DFT results

Compound & Case & Method & Remark & ¹⁷O QCC (C_Q) [MHz] & EFG asymmetry parameter η \\
\hline
underdense amorphous InGaZnO₄ of density 4.75 g/cm³ & O atom (bonded to 2 Ga and 1 Zn at 1.81 to 2.07 Å), quenched sample no. 4, free of defects & r2SCAN & such values missed their lab check; a learned potential made the glass & 4.15 & 0.64 \\